PBEsol predicts that TiTa₄VC₄ in No. 12 (+1% biaxial strain in the (001) plane) has a maximum first-shell Ti–neighbour separation r_max of 2.182 angstrom and an εzz (z normal to the (001) plane) of -0.591 %.
PBE gives Ba₂TiSnO₆ in No. 25 (+0.75% biaxial strain in the (001) plane) a maximum first-shell Ti–neighbour separation r_max of 2.071 angstrom and an εzz (z normal to the (001) plane) of -0.642 %.
r2SCAN gives ZrTiSi2 in Pmn21 (-3% uniaxial strain along [010]) a maximum first-shell Ti–neighbour separation r_max of 2.759 angstrom and an average transverse strain of 0.832 %.
PBEsol gives TiNbSi₄ in No. 38 (+3% uniaxial strain along [001]) a maximum first-shell Ti–neighbour separation r_max of 2.825 angstrom and an average transverse strain of -0.583 %.
PBEsol gives TiNiGeSi in No. 6 (+1.6% biaxial strain in the (001) plane) a maximum first-shell Ti–neighbour separation r_max of 3.329 angstrom and an εzz (z normal to the (001) plane) of -1.550 %.
PBE gives BaCaTi₂O₆ in No. 44 (-2% uniaxial strain along [100]) (remark: doubtful) a maximum first-shell Ti–neighbour separation r_max of 2.164 angstrom.
PBEsol predicts that TiVO₄ in No. 65 (+0.5% biaxial strain in the (010) plane) has a maximum first-shell Ti–neighbour separation r_max of 1.993 angstrom and an εzz (z normal to the (010) plane) of -0.192 %.
r2SCAN predicts that TiVSi4 in P2/c (-1% uniaxial strain along [100]) has a maximum first-shell Ti–neighbour separation r_max of 2.732 angstrom and an average transverse strain of 0.260 %.